Simulation summary

| compound | symmetry | theory | valence spin splitting [meV] | valence spin splitting coefficient α [eV Å] | conduction spin splitting [meV] | conduction spin splitting coefficient α [eV Å] |
|---|---|---|---|---|---|---|
| Mg3 Rb2 S4 | No. 72 | r2SCAN+SOC | 0.00 | 0.00 | 0.00 | 0.00 |
| Br1 I1 O2 W1 | No. 9 | r2SCAN+SOC | 2 | 0.07 | 0.00 | 0.11 |